Simulation summary

[hybrid DFT (HSE06)] MgHfN2 in I41/amd: high-frequency dielectric constant = 6.93, RI = 2.63, birefringence magnitude = 0.068, normal-incidence reflectivity from ε∞ = 0.202, αel = 7.07 Å³ per formula unit
[hybrid DFT (HSE06)] Ba2Cu2CoO2S2 in I4/mmm: high-frequency dielectric constant = 5.77, RI = 2.40, birefringence magnitude = 0.047, normal-incidence reflectivity from ε∞ = 0.170, αel = 22.8 Å³ per formula unit